Calculated properties

| compound | space group | case | method | remark | result | lab value |
|---|---|---|---|---|---|---|
| trigonal ordered Mg<sub>0.375</sub>Zn<sub>0.625</sub>O | P3m1 | Ga<sub>Zn</sub> (site 5 of 5), 1 of 15 replaced | SevenNet-l3i5 (machine-learned potential) | - | energy of substitution -0.31 eV | - |
| Ca2PI | R-3m | (11-20) surface, 8.6 Å film | AM05 | - | electron affinity (EA) 1.69 eV | - |
| SnCa3Hf4O12 | Im-3 | - | PBE | - | m<sub>e</sub>* 0.64 m0 | - |
| monoclinic ordered Hf<sub>0.5</sub>Zr<sub>0.5</sub>O<sub>2</sub>(001) slab | P2<sub>1</sub>/c | thickness t = 10.7 Å | LDA | - | avg. NN distance r<sub>NN</sub> 1.999 angstrom; separation of the film's two opposite outermost atomic planes 9.484 angstrom; smallest interatomic separation 1.947 angstrom | - |
| trigonal Ta<sub>2</sub>NbC<sub>3</sub>(10-10) slab | P-3m1 | thickness t = 8.2 Å | PBEsol | - | avg. NN distance r<sub>NN</sub> 2.079 angstrom; separation of the film's two opposite outermost atomic planes 6.962 angstrom; smallest interatomic separation 1.999 angstrom | - |
| LaTe3 | - | P substituting for Te (5-fold site) in a sheet, 1 in 24 | PBE | - | unit cell dimension a 4.412 angstrom; thickness between the outermost atoms 9.554 angstrom; mean dopant–neighbour distance over the 5 closest atoms 3.133 angstrom; per-atom area change ΔA/A<sub>0</sub> -0.802 % | - |
| monoclinic ordered Zr<sub>0.5</sub>Ti<sub>0.5</sub>VCo<sub>2</sub>Si<sub>2</sub> | Pm | - | MACE-MPA-0 (machine-learned potential) | - | aggregate shear-wave velocity V<sub>S</sub> 3.703 km s⁻¹; θ<sub>D</sub>^el 522.9 K | - |
| orthorhombic MgCd<sub>2</sub>S<sub>3</sub>(100) slab | Pmn2<sub>1</sub> | thickness t = 4.1 Å | PBEsol | - | electron affinity (EA) 3.70 eV | - |
| rhombohedral InAlS<sub>3</sub> | R32 | - | PBEsol | - | directionally averaged hole effective mass (harmonic mean) 0.654 m0 | - |
| WMoN2 | P-3m1 | (10-10) surface, 9.8 Å film | r2SCAN | - | surface energy σ 2.02 J m⁻² | - |
| monoclinic VSnS<sub>2</sub>Se<sub>2</sub> | Pm | two-dimensional crystal, 1-layer | PBE+D3(BJ) | doubtful | largest local magnetic moment (spin contribution) 0.936 μB | - |
| hexagonal La<sub>2</sub>O<sub>3</sub>(0001) slab | - | thickness t = 6.0 Å | HSE06@PBE | - | calculated E<sub>gap</sub> 5.37 eV | bulk La2O3 (P-3m1): band gap 6.0 eV |
| cubic BaMg<sub>2</sub>Tl | Fm-3m | - | PBEsol | doubtful | DOS within ~0.2 eV of E<sub>F</sub> 0.379 states/eV per atom | - |
| orthorhombic SnMoS<sub>4</sub> | Pmmn | two-dimensional crystal, 1-layer | PBE+D3(BJ) | - | cleavage energy E<sub>cl</sub> 0.45 J m⁻² | - |
| orthorhombic ordered Ge<sub>0.125</sub>Si<sub>0.875</sub> | Pmm2 | Sb<sub>Ge</sub>, 1 of 4 replaced | PBE | doubtful: it includes the strain energy of another functional's geometry | energy of substitution 0.92 eV | - |
| orthorhombic Ga<sub>3</sub>As<sub>2</sub>Sb | Imm2 | - | revPBE | - | calculated E<sub>g</sub>^dir 0.357 eV | - |
| tetragonal ordered Hf<sub>1.5</sub>Ti<sub>0.5</sub>CN(110) slab | P4mm | thickness t = 11.4 Å | PET-OMAD-S (machine-learned potential) | - | surface energy σ 1.54 J m⁻² | - |
| hexagonal ordered Sn<sub>0.5</sub>Ge<sub>0.5</sub>(10-10) slab | P6<sub>3</sub>mc | 3.7 Å slab, dangling bonds saturated with H | PBEsol | - | electron affinity (EA) 3.53 eV | - |
| orthorhombic YNiC<sub>2</sub>(010) slab | Amm2 | thickness t = 9.0 Å | r2SCAN | - | avg. NN distance r<sub>NN</sub> 1.794 angstrom; separation of the film's two opposite outermost atomic planes 7.830 angstrom; smallest interatomic separation 1.332 angstrom | - |
| α-ZrSi(001) slab | Pnma | thickness t = 10.6 Å | WC | - | DOS within ~0.2 eV of E<sub>F</sub> 0.703 states/eV per atom | - |
| monoclinic Pt<sub>3</sub>NiSi<sub>4</sub>(010) slab | P2<sub>1</sub>/m | thickness t = 8.8 Å | r2SCAN | - | DOS within ~0.2 eV of E<sub>F</sub> 0.337 states/eV per atom | - |
| pyrite-type PdAs<sub>2</sub>(001) slab | - | thickness t = 11.9 Å | LDA | doubtful | DOS within ~0.2 eV of E<sub>F</sub> 0.241 states/eV per atom | - |
| chalcopyrite CuGaSe<sub>2</sub>(110) slab | - | thickness t = 7.9 Å | PBEsol | - | valence band maximum below the vacuum level 5.18 eV | - |
| TiTaSi4 | Amm2 | - | vdW-DF-cx | - | DOS within ~0.2 eV of E<sub>F</sub> 0.425 states/eV per atom | - |